Simulation summary

Formula; Space group; System; Functional; Result
rhombohedral CdMg2S2Se; R3m; at 2 gigapascals; evGW0@r2SCAN; theoretical smallest direct gap 3.221 eV
tetragonal InOSe2Y; P4/nmm; -; DFT-HSE06; "theoretical smallest direct gap 1.662 eV; polycrystalline shear modulus in the Voigt-Reuss-Hill approximation 30.59 GPa; aggregate Young's modulus Y (VRH) 81.01 GPa; ν (Hill average) 0.324; polycrystalline longitudinal sound velocity 4.453 km/s; transverse wave speed c_T in a polycrystalline solid 2.271 km/s"
tetragonal Al2GaInSb4; P-42m; -; WC; theoretical smallest direct gap 0.355 eV
double perovskite Ca3O6W; -; strained +1.5% in shear between [100] and [010]; DD-r2SCANH; theoretical smallest direct gap 5.905 eV